First-principles data

compound & case & functional & remark & result \\
\hline
m-Hf0.5Zr0.5O2 (011) slab in vacuum (P21/c, 8 cation layers) & Hf and Zr in alternate planes, in-plane lattice relaxed, with areas as cut, bare & r²SCAN+rVV10 & not checked against measurements & E_surf (mean of both faces) 1.86 J m⁻²; relative energy with the bulk monoclinic (P21/c) phase set to zero 546.9 meV per cation; absolute electrostatic potential energy difference between the vacuum regions on either side of the slab 0.01 eV \\
a free-standing (101) film of 8 cation layers cut from polar orthorhombic (Pca21) HfO2 & polar axis c, with 1 × (F⁻ added on the positive face and H⁺ added on the negative face) per 36 Å² cell & HSE06 on r²SCAN+rVV10 geometries & not checked against measurements & E_surf (mean of both faces, relative to the crystal and free HF at 0 K) 1.14 J m⁻²; formation energy relative to monoclinic P21/c bulk and gas-phase HF at 0 K 397.1 meV per cation; energy of the uncleaved crystal above the bulk monoclinic phase (space group P21/c) 72.4 meV per cation; reaction energy relative to the bare film per pair of charges added to the surfaces, with uptake of HF (negative if favorable) -3.543 eV \\
a free-standing (100) film of 6 cation layers cut from monoclinic (P21/c) ZrO2 & with 2 × (O replaced by 2 F) on each face per 28 Å² cell & r²SCAN+rVV10 & not checked against measurements & E_surf (mean of both faces, relative to the crystal and free HF and H2O at 0 K) -0.89 J m⁻²; total energy referenced to the monoclinic (P21/c) bulk crystal and isolated HF and H2O at T = 0 K -257.0 meV per cation; formation energy of the F-substituted slab from the clean slab and HF with loss of H2O, per O replaced by 2 F (negative if favourable) -2.457 eV; absolute electrostatic potential energy difference between the vacuum regions on either side of the slab 0.00 eV; ionisation energy minus that of the adsorbate-free film (taken from the bulk valence band edge, mean of both sides) -0.03 eV \\